Computed values

## MgCdSn2P4 (1 1 0) surface (I-4)
r2SCAN+rVV10 results
specific surface energy: 0.9 J m⁻²

## MgZn2S3 (1 0 0) surface (Fdd2)
r2SCAN results
specific surface energy: 0.6 J m⁻²

## TaW15B16 (1 1 3) surface (C2)
r2SCAN results
specific surface energy: 2.4 J m⁻²

## Fe3Al2Si (0001) surface (P-3m1)
r2SCAN results
specific surface energy: 1.9 J m⁻²

## MnFe4Ga (P3m1), (11-22) surface
r2SCAN results
specific surface energy: 2.1 J m⁻²

## AlB2-type manganese diboride (11-22) surface
r2SCAN results
specific surface energy: 1.9 J m⁻²

## Nd2GaTe (02-21) surface (R-3m)
r2SCAN results
remark: perhaps lowered by a distortion
specific surface energy: 0.9 J m⁻²

## CuZn2GaTe4 (I-42m), (101) surface
r2SCAN results
specific surface energy: 0.4 J m⁻²

## Fe3Ni3Pt2 (Pmmm), (112) surface
r2SCAN results
specific surface energy: 2.1 J m⁻²

## Ruddlesden-Popper Sr2HfO4 (1 0 1) surface (I4/mmm)
r2SCAN+rVV10 results
specific surface energy: 1.3 J m⁻²

## BaPr2PdO5 (1 1 1) surface (P4/mbm)
r2SCAN results
remark: may be polar
specific surface energy: 1.4 J m⁻²

## Li2Ga2GeS6 (Fdd2), (100) surface
r2SCAN results
specific surface energy: 0.5 J m⁻²

## Zr9O2N4 (10-13) surface (P-3c1)
PBEsol results
specific surface energy: 2.2 J m⁻²

## delta-tungsten mononitride (10-11) surface (P-6m2)
r2SCAN results
specific surface energy: 1.6 J m⁻²

## Pd7SnSb2 (1 1 6) surface (I4/mmm)
r2SCAN results
specific surface energy: 1.0 J m⁻²

## TlBa7(O2)8 (0 1 0) surface (Fmm2)
r2SCAN results
specific surface energy: 0.3 J m⁻²

## cubic antiperovskite Ca3BiN (2 1 0) surface
r2SCAN+rVV10 results
specific surface energy: 1.2 J m⁻²

## WCr2 (1 1 2) surface (I4/mmm), spin-unpolarized
r2SCAN results
specific surface energy: 3.7 J m⁻²

## K2CuP (Cmcm), (100) surface
r2SCAN results
specific surface energy: 0.3 J m⁻²

## Ca3HgTi8F40 (Cm), (120) surface
r2SCAN results
specific surface energy: 0.2 J m⁻²

## Ni3B (trinickel boride) (Pnma), (2 1 0) slab, spin-unpolarized
r2SCAN+rVV10 results
specific surface energy: 3.2 J m⁻²

## Zr4GaC2 (0 2 3) surface (Cmcm)
PBEsol results
specific surface energy: 2.0 J m⁻²

## Pt31HfS32 (1 1 0) surface (Imm2)
r2SCAN results
specific surface energy: 1.0 J m⁻²

## CaPdSn2 (0 1 0) surface (Cmcm)
r2SCAN results
specific surface energy: 0.6 J m⁻²